First-principles data

Rb6ZnTe4 in P63mc was studied in r2SCAN+rVV10, where its hydrostatic piezoelectric coefficient dh equals 14.7 pC/N, its minimum principal strain per unit electric field along the polar axis equals -19.2 pC/N, its highest piezoelectric charge constant in shear equals 55.7 pC/N and its maximum thickness-shear electromechanical coupling coefficient k² equals 15.3 %. Sr2GeO4 in Pna21, no. 33 was studied in r²SCAN, where its hydrostatic piezoelectric coefficient dh equals 1.0 pC/N, its minimum principal strain per unit electric field along the polar axis equals -6.2 pC/N, its highest piezoelectric charge constant in shear equals 13.4 pC/N and its maximum thickness-shear electromechanical coupling coefficient k² equals 4.9 %.